{"formula": "cubic AgBr6Cs2Lu", "sg": "Fm-3m", "xc": "DFT (PBEsol)", "B_0 [GPa]": 27}
{"formula": "tetragonal Au8FeMnSc2", "sg": "I4/mmm", "xc": "DFT (PBEsol)", "B_0 [GPa]": 147}
{"formula": "Pb3SrO4", "sg": "Pm-3m", "xc": "DFT-LDA", "B_0 [GPa]": 113}
{"formula": "monoclinic CdIO2Sb", "sg": "P21/m", "xc": "DFT (PBEsol)", "B_0 [GPa]": 58}
{"formula": "monoclinic Al2Au2S3Se", "sg": "C2", "xc": "DFT (PBEsol)", "B_0 [GPa]": 51}
{"formula": "monoclinic Al3InO6", "sg": "Cm", "xc": "DFT (PBEsol)", "B_0 [GPa]": 166}
{"formula": "tetragonal AgCu2Ru3", "sg": "P4/mmm", "xc": "PET-OMAD-S (machine-learned potential)", "B_0 [GPa]": 211}
{"formula": "Mo3Ge4Si2", "sg": "C222", "xc": "PET-MAD-S 1.6 (machine-learned potential)", "B_0 [GPa]": 165}
{"formula": "monoclinic Cd4S3Te", "sg": "Pm", "xc": "PET-OMat-S+D3(BJ) (machine-learned potential)", "B_0 [GPa]": 53}
{"formula": "trigonal AlGa2P2Sb", "sg": "P3m1", "xc": "PET-MAD-S 1.6 (machine-learned potential)", "B_0 [GPa]": 67}
{"formula": "orthorhombic AlLaS2", "sg": "Pmn21", "xc": "HISS", "B_0 [GPa]": 50}
{"formula": "trigonal Hg2MgTe6Zn3", "sg": "P3m1", "xc": "DFT (PBEsol)", "B_0 [GPa]": 44}